Simulation summary

optB88-vdW on rev-vdW-DF2 geometries run on clean Cu(111), ordered monolayer of the phosphonic acid C11H25O3P (R-PO(OH)2 → RPO3H* + ½ H2, R = undecyl), 5.21 molecules per nm², 2 per cell (remark: not checked against measurements) finished: monolayer formation energy per molecule from the uncoated substrate and the vapor (negative values favorable) = -2.67 eV